Compound, Symmetry, Method, "Rms displacement at 298 K (Cl, c) [Å]", "Rms displacement at 298 K (Cl, perpendicular to c) [Å]"
KBOC, "R3m, No. 160", DFT-r2SCAN, 0.169, 0.154